ZrNbB2 (Amm2), (111) surface, slab: large
functional: RPBE
adsorption energy of O by RPBE: -2.055 eV

Mg4CdSe5 (No. 156), point defect As_Se
functional: r²SCAN+rVV10, against HSE06's band edges
defect's donor level, below the conduction-band bottom: 2.24 eV
defect's acceptor level, above the valence-band top: 1.03 eV
defect's deepest level, from the nearer band edge: 1.03 eV
peak of the defect's emission: 1.18 eV
defect's classical barrier to capture: 0.86 eV

BaPd3Ag2 (No. 65), (130)-oriented surface
functional: r²SCAN
surface energy: 1.09 J/m2

CsAgSn3 (No. 107), (001)-oriented surface
functional: the study of adsorption in HSE06+D4 (starting from r²SCAN+rVV10's structures)
adsorption energy of H by HSE06+D4: 0.07 eV

rock-salt HfN (No. 225), (100)-oriented surface
functional: GGA-PBEsol
surface energy: 1.71 J/m2

BaCrTeO6 (C2)
functional: r²SCAN+U
magnetic moment: 0.00 μB/atom

Rb2AgNbS4 (No. 70)
functional: r²SCAN+rVV10
density: 3.58 g/cm³
energy above competing phases: -10 meV/atom
cohesive energy: 4.16 eV/atom

Ca4Hg3Sb (No. 229), (321)-oriented surface
functional: r²SCAN
surface energy: 0.68 J/m2